DFT results

formula, space group, method, remark, result
Zn3MoO6, R3, AM05, -, hole mass (harmonic mean over directions) 0.972 m_e
AgZnNO4, I-4, v2-sregTM, doubtful, hole mass (harmonic mean over directions) 4.778 m_e
SbScS2Te, Cm, HSE06+D3(BJ), -, hole mass (harmonic mean over directions) 0.370 m_e
MgNb2O6 (magnesium metaniobate), C2/m, DFT (PBEsol), doubtful, hole mass (harmonic mean over directions) 2.566 m_e
CuGa3P2Se2, P-4m2, SG4, -, hole mass (harmonic mean over directions) 0.209 m_e; shear modulus (Hill average) 38.09 GPa; Young's modulus (Hill average) 98.26 GPa; elastic constant C11 137.9 GPa; elastic constant C12 35.09 GPa
CsNaCdTe2, I-4m2, BLYP, -, hole mass (harmonic mean over directions) 0.520 m_e
Rb2AsBr5, I4mm, SCAN+rVV10, -, hole mass (harmonic mean over directions) 1.806 m_e
Ga2AlBN4, R3m, r2SCAN+SOC, -, hole mass (harmonic mean over directions) 0.553 m_e
SnSi3O8, Pmmm, MS-B86bl, -, hole mass (harmonic mean over directions) 1.421 m_e
Ga5PAs4, I-4m2, DFT-LDA, -, hole mass (harmonic mean over directions) 0.078 m_e
TaNb3N4, Cm, HSE06 hybrid DFT, -, hole mass (harmonic mean over directions) 0.184 m_e
MgZn3Te2SSe, Amm2, DFT-LDA, -, hole mass (harmonic mean over directions) 0.229 m_e
GaAl4As2Bi3, I-4m2, TM, doubtful: the gap is so narrow that the bands may be inverted, hole mass (harmonic mean over directions) 0.057 m_e
Y4SeS5, Cm, DFT (PBEsol), -, hole mass (harmonic mean over directions) 0.605 m_e; shear modulus (Hill average) 32.16 GPa; Young's modulus (Hill average) 79.51 GPa; highest zone-centre vibration of the computed cell 303.2 cm⁻¹; energy of mixing from Y2Se3 and Y2S3 in the C2/m structure -1.895 meV/atom; Poisson's ratio (Hill average) 0.236
LiZrPtGa, F-43m, HLE16, doubtful, hole mass (harmonic mean over directions) 0.856 m_e
CaNbNO2, P4mm, optB86b-vdW, doubtful, hole mass (harmonic mean over directions) 0.595 m_e
BeCd2Se3, P3m1, LDA (VWN), -, hole mass (harmonic mean over directions) 0.233 m_e
KRbAl2Se4, Pm, DFT (PBEsol), -, hole mass (harmonic mean over directions) 1.656 m_e
HgAt2, P42/nmc, HLE17, -, hole mass (harmonic mean over directions) 0.558 m_e
Cs2SrMnI6, Fm-3m, r2SCAN meta-GGA, -, hole mass (harmonic mean over directions) 0.712 m_e; highest zone-centre vibration of the computed cell 136.3 cm⁻¹; largest spin moment on one atom 4.641 μB
Cs5AgBr4, I4/mmm, PBEsol+D3(BJ), -, hole mass (harmonic mean over directions) 0.509 m_e
HgZn4Se3Te2, Imm2, DFT-LDA, -, hole mass (harmonic mean over directions) 0.119 m_e
K2AuF, R-3m, DFT (PBEsol), -, hole mass (harmonic mean over directions) 1.597 m_e; shear modulus (Hill average) 8.85 GPa; Young's modulus (Hill average) 23.19 GPa; elastic constant C11 26.75 GPa; elastic constant C12 12.76 GPa
NaSeO4, P-1, DFT (PBEsol), doubtful, hole mass (harmonic mean over directions) 7.719 m_e